Computed values

a single Pd adatom at an A step (with a square microfacet) of Zn(0001) | r2SCAN+rVV10 (remark: this method missed its lab check on metal adatoms; one such structure, met by chance) | E_ads relative to the isolated atom, incorporated or surface-restructured configuration: -4.913 eV